{"formula": "Cr2PuTe6Tl3", "sg": "#12", "xc": "r2SCAN+rVV10", "density of states at the Fermi level with spin-orbit coupling [per eV per atom]": 0.22}
{"formula": "CaO5Se2", "sg": "#60", "xc": "r2SCAN meta-GGA", "shear modulus μ [GPa]": 19.8, "Young's modulus (Y) [GPa]": 51.8, "lateral contraction ratio ν": 0.31, "density ρ [g/cm3]": 3.53, "bulk modulus of elasticity [GPa]": 45.0, "universal anisotropy index A^U": 1.3}
{"formula": "In(SO4)(OH)", "sg": "C2/c", "xc": "r2SCAN meta-GGA", "Vzz at the In nucleus [×10²¹ V/m²]": -14.1, "EFG asymmetry (In)": 0.25, "absolute value of the nuclear quadrupole coupling constant of indium [MHz]": 263, "frequency of the uppermost In NQR line [MHz]": 43.5, "Vzz at the H nucleus [×10²¹ V/m²]": 4.09, "EFG asymmetry (H)": 0.12}
{"formula": "GeLi2RaS4", "sg": "#121", "xc": "r2SCAN meta-GGA", "Vzz at the Li nucleus [×10²¹ V/m²]": 0.174, "EFG asymmetry (Li)": 0.00, "absolute value of the nuclear quadrupole coupling constant of lithium [MHz]": 0.168, "frequency of the uppermost Li NQR line [MHz]": 0.084, "Vzz at the Ra nucleus [×10²¹ V/m²]": -5.29, "EFG asymmetry (Ra)": 0.00}
{"formula": "Ge3LaPd2", "sg": "#139", "xc": "r2SCAN meta-GGA", "reflectance at a wavelength of 450 nm [%]": 47, "reflectance at a wavelength of 550 nm [%]": 50, "reflectance at a wavelength of 633 nm [%]": 50, "reflectance at a wavelength of 650 nm [%]": 51}
{"formula": "ZrCr6P4", "sg": "P-6m2", "xc": "r2SCAN meta-GGA", "bulk modulus B [GPa]": 131}
{"formula": "TaPd5Zn", "sg": "P4/mmm", "xc": "r2SCAN meta-GGA", "ρλ product along the least favorable axis [×10⁻¹⁶ Ω m²]": 34.6}
{"formula": "KLiAg2I4", "sg": "I222", "xc": "r2SCAN+rVV10", "energy above the hull (EAH) [meV per atom]": 34, "crystal binding energy relative to isolated atoms [eV atom⁻¹]": 2.70, "density ρ [g/cm3]": 4.73, "formation energy per atom including spin-orbit coupling [eV atom⁻¹]": -0.851}